[DFT (PBEsol)] monoclinic Al6NbNi2Ti3 in P2/m, #10: density of states within about 0.4 eV of the Fermi level = 0.599 states/eV per atom
[DFT (PBE)] Sc5FeN6 in P-3m1 (remark: doubtful): density of states within about 0.4 eV of the Fermi level = 0.221 states/eV per atom, spin polarisation near the Fermi level = -83.50 %
[DFT (PBEsol)] Ag3CuNi2Sn2 in Pm, -2% biaxial strain in the (001) plane: density of states within about 0.4 eV of the Fermi level = 0.399 states/eV per atom, energy relative to the unstrained cell = 6.086 meV/atom, mean in-plane stress, positive in tension = -3.212 GPa
[GFN1-xTB (tight binding)] trigonal C6NbSi5 in P3m1, #156, +0.8% biaxial strain in the (0001) plane: density of states within about 0.4 eV of the Fermi level = 0.297 states/eV per atom, energy relative to the unstrained cell = 2.046 meV/atom, mean in-plane stress, positive in tension = 3.341 GPa